Calculated properties

1. the reaction SiH3* → SiH2* + H* on W(110): harmonic transition-state theory on optB88-vdW//rev-vdW-DF2 (remark: the same calculation in rev-vdW-DF2 missed its lab check on barriers) log10 of the backward rate constant in site⁻¹ s⁻¹ at 300 °C and unit coverages 9.2